Simulation summary

According to PET-MAD-S 1.6 (machine-learned potential), the (110) surface of W (space group Im-3m) (6.8 Å film) has a surface energy of 3.53 J/m². Experimentally, W (Im-3m) has a mean surface energy of 3 J/m².